DFT results

## an adlayer of CHC on Al-terminated Ni2Al3(10-11), 1.21 nm² cell
optB88-vdW//rev-vdW-DF2 results
remark: not checked against measurements; at best metastable in rev-vdW-DF2
average formation energy per adsorbate at a coverage of 7.4 nm⁻², relative to gas-phase CH$_4$ and H$_2$: 3.27 eV
average formation energy per adsorbate at a coverage of 8.3 nm⁻², relative to gas-phase CH$_4$ and H$_2$: 3.38 eV